MnS6F2 (C2/m), 2D form, 1-layer slab by LDA (remark: not the ground state) => formation energy -0.68 eV per atom
WReS3Se (Cm), sheet, 1 layer by r2SCAN (remark: doubtful: it includes the strain energy of another functional's geometry) => formation energy -0.55 eV per atom
Ti3V3Pt2 (R32) by r2SCAN+rVV10 => formation energy -0.61 eV per atom
SbSeCl (C2/m) by rVV10 => formation energy -0.61 eV per atom
Ag4CuAl3 (P2/m) by MACE-MPA-0 (machine-learned potential) => formation energy -0.03 eV per atom
Ca3Ag3AsSb2 (P-62m) by PBEsol => formation energy -0.73 eV per atom
Ta2SnO6 (C2/m) by SevenNet-l3i5 (machine-learned potential) => formation energy -2.47 eV per atom
GeBiTe3 (P2_1/m), 2D form, 1-layer slab by r2SCAN (remark: doubtful: it includes the strain energy of another functional's geometry) => formation energy -0.07 eV per atom
Ru4Pt2CoNiAl8 (I4/mmm) by PET-OMat-S (machine-learned potential) => formation energy -0.78 eV per atom
Ta2MoWSe8 (Pm) by HSE06+D3(BJ) (remark: doubtful: it includes the strain energy of another functional's geometry) => formation energy -0.78 eV per atom
YSc2Ag3S6 (P31m) by r2SCAN => formation energy -1.49 eV per atom
Sc4Au3Ge (R-3m) by r2SCAN => formation energy -0.85 eV per atom